Calculations on Ba4Mg6F19 (I23) with DFT-r2SCAN yield a Ba 5p electron count per atom (filled states) of 6.0, a normalized first moment of the occupied Ba 5p projected density of states about EF of -16.59 eV, a F 2p electron count per atom (filled states) of 5.8 and a normalized first moment of the occupied F 2p projected density of states about EF of -9.48 eV.
With r2SCAN+rVV10, we obtain for ordered Y3PtTe1.5Se0.5 (C2/m) a volume-normalised absorption cross-section of a small spherical particle in water over 400–700 nm of 10 μm²/μm³ and a volume-normalised absorption cross-section of a small spherical particle in water over 700–1350 nm of 14 μm²/μm³.
With r2SCAN+rVV10 shifted to the HSE06 gap, we obtain for C6H14N8O10S (C2/c) a direct-transition absorption onset at α = 1 × 10⁴ cm⁻¹ of 4.52 eV, a calculated offset of the absorption onset above the band gap of 0.14 eV, a direct-transition absorption onset at α = 10 × 10⁴ cm⁻¹ of 4.53 eV, an α at 589 nm (direct transitions only) of 0.00 per μm and a limiting efficiency of a 0.5-micrometre-thick solar cell based on the direct absorption spectrum of 0.0 %.
Calculations on ScCuZn (P-6m2) with DFT-r2SCAN yield a partial DOS of Sc 3d states at EF per eV and Sc atom of 0.90, a partial DOS of Cu 3d states at EF per eV and Cu atom of 0.083 and a partial DOS of Zn 3d states at EF per eV and Zn atom of 0.010.